Simulation summary

formula	case	method	activation energy relative to the separately adsorbed reactants [eV]
the reaction Rh(acac)2* + O* → Rh(CH3C(O)CHC(CH2)O)(acac)* + OH* on Rh(100)	acac: acetylacetonate	RPBE//rev-vdW-DF2	0.72